First-principles data

Formula, Symmetry, Case, Theory, Density of states within about 0.4 eV of the Fermi energy [states/eV per atom]
MgY2ScC, P4/mmm, "substitutional Cd on the Sc site (CdSc), site fraction 1/6", optB88-vdW, 0.840